DFT results

CsAlH4 [Pnma] by HSE06 hybrid DFT -> calculated E<sub>gap</sub> 6.21 eV
Cl<sub>6</sub>LaPuRb [No. 163] by HSE06 hybrid DFT -> calculated E<sub>gap</sub> 1.67 eV
In<sub>3</sub>La<sub>8</sub> [No. 12] by r2SCAN meta-GGA -> calculated E<sub>gap</sub> 0.00 eV
LiO<sub>2</sub>Ti [No. 2] by HSE06 hybrid DFT -> calculated E<sub>gap</sub> 1.36 eV
MoTa<sub>2</sub>Ti<sub>3</sub> [No. 2] by r2SCAN meta-GGA -> calculated E<sub>gap</sub> 0.00 eV
Ag<sub>4</sub>GeSn<sub>3</sub>Sr<sub>2</sub> [No. 115] by HSE06 hybrid DFT -> calculated E<sub>gap</sub> 0.00 eV
HfPd<sub>6</sub>V [No. 123] by r2SCAN meta-GGA -> calculated E<sub>gap</sub> 0.00 eV
Ca<sub>5</sub>N<sub>2</sub>Sn<sub>3</sub>Sr<sub>2</sub> [No. 65] by r2SCAN meta-GGA -> calculated E<sub>gap</sub> 0.00 eV
TaNbSe3 [Ama2] by r²SCAN+rVV10 -> calculated E<sub>gap</sub> 0.00 eV
monoclinic CaGe<sub>2</sub>O<sub>5</sub> by GW (G0W0@r²SCAN) -> calculated E<sub>gap</sub> 5.49 eV
Cu<sub>15</sub>Nb<sub>2</sub>Se<sub>20</sub>V<sub>3</sub> [No. 111] by HSE06 hybrid DFT -> calculated E<sub>gap</sub> 1.77 eV
NiSnTi [No. 62] by r2SCAN meta-GGA -> calculated E<sub>gap</sub> 0.00 eV